Computed values

We ran PBEsol+DMFT on HfNbSn in I4/mmm and found that its highest long-lived on-site d-electron moment in the paramagnetic (PM) phase is 0.085 μ_B, its maximum instantaneous local moment of a d shell is 1.721 μ_B and its QP mass enhancement is 1.062.

When TiCrAs in #189 is calculated with PBEsol+DMFT, the highest long-lived on-site d-electron moment in the paramagnetic (PM) phase is 0.329 μ_B and the maximum instantaneous local moment of a d shell is 1.984 μ_B.

We ran PBEsol+DMFT on Sr<sub>2</sub>TaNbO<sub>6</sub> in #225 and found that its highest long-lived on-site d-electron moment in the paramagnetic (PM) phase is 0.314 μ_B, its maximum instantaneous local moment of a d shell is 1.565 μ_B and its QP mass enhancement is 1.237.

We ran PBEsol+DMFT on a neutral Mo-on-Hf antisite in HfMoFe4 in F-43m (24-atom cell) and found that its highest long-lived on-site d-electron moment in the paramagnetic (PM) phase is 0.924 μ_B and its maximum instantaneous local moment of a d shell is 1.999 μ_B.

We ran PBEsol+DMFT on Fe substituting for Mn in ScMnPt2 in P4/mmm (1 in 8) and found that its highest long-lived on-site d-electron moment in the paramagnetic (PM) phase is 3.782 μ_B and its maximum instantaneous local moment of a d shell is 3.895 μ_B.

When Ti incorporated on the Sc sublattice in LaSc<sub>2</sub>In<sub>3</sub> in #123 (1 in 8) is calculated with PBEsol+DMFT, the highest long-lived on-site d-electron moment in the paramagnetic (PM) phase is 0.549 μ_B and the maximum instantaneous local moment of a d shell is 1.775 μ_B.

We ran PBEsol+DMFT on MoInO4 in P21/c and found that its highest long-lived on-site d-electron moment in the paramagnetic (PM) phase is 0.807 μ_B and its maximum instantaneous local moment of a d shell is 1.641 μ_B.

We ran PBEsol+DMFT on filled beta-manganese Mo<sub>3</sub>Co<sub>2</sub>N and found that its highest long-lived on-site d-electron moment in the paramagnetic (PM) phase is 0.523 μ_B and its maximum instantaneous local moment of a d shell is 1.754 μ_B.

When Hf incorporated on the vanadium sublattice (site 1 of 2) in V<sub>2</sub>NbMoTe<sub>8</sub> in #25 (1 in 4) is calculated with PBEsol+DMFT, the highest long-lived on-site d-electron moment in the paramagnetic (PM) phase is 1.067 μ_B and the maximum instantaneous local moment of a d shell is 2.107 μ_B.

When the YFeF<sub>6</sub> (100) surface in #12 (13.1 Å film) is calculated with PBEsol+DMFT, the highest long-lived on-site d-electron moment in the paramagnetic (PM) phase is 4.818 μ_B and the maximum instantaneous local moment of a d shell is 4.835 μ_B.

We ran PBEsol+DMFT on D019 Ti3Sn in P63/mmc and found that its highest long-lived on-site d-electron moment in the paramagnetic (PM) phase is 0.264 μ_B and its maximum instantaneous local moment of a d shell is 1.692 μ_B.

We ran PBEsol+DMFT on Cl substituting for C (site 5 of 7) in Ti3TaNb3C7 in R3m (14.3% Cl) and found that its highest long-lived on-site d-electron moment in the paramagnetic (PM) phase is 0.109 μ_B and its maximum instantaneous local moment of a d shell is 1.705 μ_B.

When the (010) surface of PbFe2HfO6 in Pmn21 (11.1 Å film) is calculated with PBEsol+DMFT (remark: not the ground state), the highest long-lived on-site d-electron moment in the paramagnetic (PM) phase is 4.717 μ_B and the maximum instantaneous local moment of a d shell is 4.743 μ_B.

We ran PBEsol+DMFT on L12 MnPt<sub>3</sub> and found that its highest long-lived on-site d-electron moment in the paramagnetic (PM) phase is 3.899 μ_B and its maximum instantaneous local moment of a d shell is 4.014 μ_B.

When Fe<sub>3</sub>Co<sub>5</sub> in #139 is calculated with PBEsol+DMFT, the highest long-lived on-site d-electron moment in the paramagnetic (PM) phase is 1.628 μ_B, the maximum instantaneous local moment of a d shell is 2.299 μ_B and the QP mass enhancement is 2.732.

We ran PBEsol+DMFT on A15 V3Si in Pm-3n and found that its highest long-lived on-site d-electron moment in the paramagnetic (PM) phase is 0.308 μ_B, its maximum instantaneous local moment of a d shell is 1.871 μ_B and its QP mass enhancement is 1.306.